{"compound": "Ba3NiO4", "space_group": "R-3c", "system": "B substituting for Ni, 1 in 4", "method": "PBEsol", "total spin moment m_s of the cell [μB]": 5, "maximum spin magnetic moment on a single atom [μB]": 1.118}
{"compound": "FrNbOBr4", "space_group": "C2", "system": "point defect V_Fr[0], 35-atom host supercell", "method": "r2SCAN", "total spin moment m_s of the cell [μB]": 1, "maximum spin magnetic moment on a single atom [μB]": 0.431}
{"compound": "SnTaO3 (tin tantalum oxide)", "space_group": "C2", "system": "point defect In_Sn (site 2 of 2), 1/6 substitution", "method": "mBEEF", "remark": "doubtful: the moment doesn't fit the electron count, so bands are partly filled on this k-mesh", "total spin moment m_s of the cell [μB]": 0.778, "maximum spin magnetic moment on a single atom [μB]": 0.093}
{"compound": "Ba2TeS4", "space_group": "P21/m", "system": "Cl substituting for S (site 1 of 3), 1 in 16", "method": "r2SCAN", "total spin moment m_s of the cell [μB]": 1, "maximum spin magnetic moment on a single atom [μB]": 0.079}
{"compound": "Tl2ReBr6 (thallium rhenium bromide)", "space_group": "C2/m", "system": "point defect Se_Br (site 1 of 2), 1/24 substitution", "method": "LDA", "remark": "not the ground state; doubtful: the moment doesn't fit the electron count, so bands are partly filled on this k-mesh", "total spin moment m_s of the cell [μB]": 9.921, "maximum spin magnetic moment on a single atom [μB]": 2.097}
{"compound": "RaMg2S3", "space_group": "Immm", "system": "Bi substituting for S (6-fold site), 1 in 27", "method": "HLE17", "total spin moment m_s of the cell [μB]": 0.998, "maximum spin magnetic moment on a single atom [μB]": 0.401}
{"compound": "thortveitite-type scandium pyrogermanate", "space_group": "C2/m", "system": "point defect Mn_Ge, 1/6 substitution", "method": "LDA", "total spin moment m_s of the cell [μB]": 3, "maximum spin magnetic moment on a single atom [μB]": 2.655}
{"compound": "rhombohedral graphite (carbon)", "system": "point defect P_C, 1/64 substitution", "method": "LDA", "remark": "doubtful", "total spin moment m_s of the cell [μB]": 0.425, "maximum spin magnetic moment on a single atom [μB]": 0.034}